Simulation summary

| formula | system | theory | remark | initial-state In 1s core-level binding energy shift relative to the In average in the defect-free film [eV] | ΔE$_{B}$(In 1s, initial state) with respect to the same site in the defect-free cell [eV] |
|---|---|---|---|---|---|
| low-density amorphous structure of InGaZnO$_{4}$ at 5.24 grams per cubic centimetre | In atom (bonded to 5 O; 3.65 Å from the defect) at an O vacancy (charge +2; the missing O was bonded to 2 In and 2 Zn; nearest metals Zn at 2.3 Å, In at 2.5 Å, Zn at 3.1 Å, Ga at 3.3 Å and In at 3.3 Å) | r²SCAN | not checked against measurements; a learned potential made the glass; without the cell's charged background, about 0.2 eV higher per unit of positive charge; with the core hole its sign may differ | -0.14 | 0.02 |